Computed values

HSE06+SOC run on pseudobrookite-type Ga2TiO5, conduction-band electrons finished: maximum PF/τ at 300 K = 5.2 ×10¹⁰ W/(m K² s), maximum PF/τ at 600 K = 17 ×10¹⁰ W/(m K² s), maximum PF/τ at 900 K = 28 ×10¹⁰ W/(m K² s)
r2SCAN and r2SCAN+rVV10 run on monoclinic CaSb2S4 (C2) finished: highest infrared-active longitudinal optical mode frequency = 361 cm⁻¹
HSE06+SOC run on tetragonal ordered AlAs0.5P0.5 (I-42d), holes in the valence band finished: S at carrier concentration 1e+18 cm⁻³ and T = 900 K = 713 uV/K, S at carrier concentration 1e+19 cm⁻³ and T = 900 K = 515 uV/K, S at carrier concentration 1e+20 cm⁻³ and T = 900 K = 321 uV/K, S at carrier concentration 1e+21 cm⁻³ and T = 900 K = 149 uV/K
DFT (r2SCAN) run on tetragonal CaCu2O4 (I41/a), at 300 K finished: frequency at which the normalised accumulated lattice thermal conductivity reaches 50% = 78 cm⁻¹, frequency at which the normalised accumulated lattice thermal conductivity reaches 90% = 173 cm⁻¹
r2SCAN+rVV10 run on monoclinic ordered Ba0.5Sr0.5As2 (Pm), at 600 K finished: Λ_median of heat-carrying phonons = 7.5 nm, median vg (heat carriers) = 1.9 km s⁻¹, median phonon lifetime (heat-carrying modes) = 3.9 ps
r2SCAN+U run on rhombohedral CoIrF6 (R-3) finished: single-axis rms displacement u_rms (Co, 0 K) = 0.042 angstrom, single-axis rms displacement u_rms (Ir, 0 K) = 0.030 angstrom, single-axis rms displacement u_rms (F, 0 K) = 0.062 angstrom
r2SCAN+U and HSE06 run on monoclinic AgCo(SeO4)2 (C2/m) finished: static εr = 8.5
DFT (r2SCAN) run on monoclinic Ca3Ge2P4 (P21/c) finished: optical permittivity ε_opt = 9.20, phonon contribution to the static permittivity = 6.55, refr. index = 3.03, refractive index anisotropy (Δn) = 0.215, normal-incidence reflectance below the band gap = 0.254, high-frequency polarizability α∞ = 35.7 Å³ per formula unit
r2SCAN+rVV10 run on RbEuI3 (Cmcm) finished: single-axis rms displacement u_rms (Rb, 298 K) = 0.194 angstrom, single-axis rms displacement u_rms (Eu, 298 K) = 0.150 angstrom, single-axis rms displacement u_rms (I, 298 K) = 0.176 angstrom
DFT (r2SCAN) run on monoclinic EuCdB5O10 (P21/c) finished: u_rms(Eu) along a at 298 K = 0.072 angstrom, rms displacement u_rms of Eu along [010] at T = 298 K = 0.078 angstrom, root mean square atomic displacement (Eu, ∥ c, 298 K) = 0.072 angstrom, u_rms(Cd) along a at 298 K = 0.091 angstrom, rms displacement u_rms of Cd along [010] at T = 298 K = 0.069 angstrom, root mean square atomic displacement (Cd, ∥ c, 298 K) = 0.080 angstrom
DFT (r2SCAN) run on orthorhombic MgScRhO4 (Imma), at 600 K finished: Λ_median of heat-carrying phonons = 67 nm, median vg (heat carriers) = 3.5 km s⁻¹, median phonon lifetime (heat-carrying modes) = 16 ps
DFT (r2SCAN) run on triclinic FeAl2Se3S (P1), at 300 K finished: a-axis lattice thermal conductivity of a single 100 nm grain = 3.2 W m-1 K-1, lattice thermal conductivity along the b axis within a single 100 nm grain = 3.4 W m-1 K-1, phonon thermal conductivity in the c direction inside one 100 nm grain = 3.9 W m-1 K-1